A carbon-for-oxygen substitution in m-HfO2 (charge +3, spin 1/2, on the O site with 3 Hf at a mean 2.08 Å, about C1 symmetry, nucleus: Hf with 6 O at 2.02 to 2.28 Å and 1 C at 2.45 Å, 2.45 Å from the atom with the most spin) was studied in DD-PBE0 on HSE06 geometries (remark: the isotropic part lacks core polarization), where its isotropic hyperfine coupling constant of ¹⁷⁷Hf equals 61.0 MHz and its ¹⁷⁷Hf dipolar HFC A_dip (A∥ = A_iso + 2A_dip) equals 6.90 MHz.